ReMoS₃Se, nanosheet by rVV10 => DOS within ~0.2 eV of EF 0.562 states/eV per atom
δ-tungsten mononitride, (0001) biaxial strain, ε = -3% by r²SCAN => DOS within ~0.2 eV of EF 0.480 states/eV per atom, average Fermi velocity 7.652 10⁵ m/s, ΔE vs. the undeformed cell 38.84 meV per atom, mean in-plane normal stress in the tension-positive convention -22.53 GPa